Calculated properties

compound & symmetry & case & theory & result \\
\hline
tetragonal S$_4$SeZn$_5$ & I$\bar{4}$m2 & temperature: 300 & Boltzmann equation in PBEsol & isotropic average of κ$_{ph}$ at room temperature from the Peierls-Boltzmann equation at the PBEsol level 18.25 W/mK; smallest principal value of the PBEsol BTE lattice thermal conductivity tensor at room temperature 15.35 W/mK; ratio of highest to lowest directional lattice thermal conductivity at room temperature from the Boltzmann transport equation with PBEsol 1.28; average fractional linewidth Γ/ω at room temperature from the phonon BTE with PBEsol force constants 1.46 %; ratio of off-diagonal to total phonon thermal conductivity at room temperature in a PBEsol BTE calculation 0.93 % \\
Ga2TeSe2 & I41md & temperature: 300 & Boltzmann equation in PBEsol & isotropic average of κ$_{ph}$ at room temperature from the Peierls-Boltzmann equation at the PBEsol level 1.61 W/mK; smallest principal value of the PBEsol BTE lattice thermal conductivity tensor at room temperature 1.49 W/mK; ratio of highest to lowest directional lattice thermal conductivity at room temperature from the Boltzmann transport equation with PBEsol 1.13; average fractional linewidth Γ/ω at room temperature from the phonon BTE with PBEsol force constants 2.07 %; ratio of off-diagonal to total phonon thermal conductivity at room temperature in a PBEsol BTE calculation 4.69 % \\
Mg3ZnTe4 & P-43m & temperature: 300 & Boltzmann equation in PBEsol & isotropic average of κ$_{ph}$ at room temperature from the Peierls-Boltzmann equation at the PBEsol level 8.32 W/mK; smallest principal value of the PBEsol BTE lattice thermal conductivity tensor at room temperature 8.32 W/mK; ratio of highest to lowest directional lattice thermal conductivity at room temperature from the Boltzmann transport equation with PBEsol 1.00; average fractional linewidth Γ/ω at room temperature from the phonon BTE with PBEsol force constants 1.25 %; ratio of off-diagonal to total phonon thermal conductivity at room temperature in a PBEsol BTE calculation 1.28 % \\
chalcopyrite silver aluminium selenide & - & temperature: 300, grain: 20 & Boltzmann equation in PBEsol & isotropic average of κ$_{ph}$ at room temperature from the Peierls-Boltzmann equation at the PBEsol level 0.85 W/mK; smallest principal value of the PBEsol BTE lattice thermal conductivity tensor at room temperature 0.76 W/mK; ratio of highest to lowest directional lattice thermal conductivity at room temperature from the Boltzmann transport equation with PBEsol 1.19; average fractional linewidth Γ/ω at room temperature from the phonon BTE with PBEsol force constants 4.43 %; ratio of off-diagonal to total phonon thermal conductivity at room temperature in a PBEsol BTE calculation 13.85 %; PBEsol mean LTC in 20 nm grains at room temperature from Boltzmann transport theory 0.551 W/mK \\
B3 magnesium selenide & - & temperature: 300 & Boltzmann equation in PBEsol & isotropic average of κ$_{ph}$ at room temperature from the Peierls-Boltzmann equation at the PBEsol level 18.25 W/mK; smallest principal value of the PBEsol BTE lattice thermal conductivity tensor at room temperature 18.25 W/mK; ratio of highest to lowest directional lattice thermal conductivity at room temperature from the Boltzmann transport equation with PBEsol 1.00; average fractional linewidth Γ/ω at room temperature from the phonon BTE with PBEsol force constants 0.80 %; ratio of off-diagonal to total phonon thermal conductivity at room temperature in a PBEsol BTE calculation 1.00 % \\